One He atom in Na2Si2O5 in non-crystalline form (lowest-energy solute site in one amorphous cell, centred 2.71 Å from the nearest atom of the solute-free host, minimum solute–host separation r(He–Na) = 2.72 Å) was studied in r2SCAN+rVV10 (remark: not checked against measurements; a learned potential made the glass), where its solution energy (from the free gas, negative if bound) equals -0.03 eV and its zero-point correction to the solution energy equals 0.02 eV.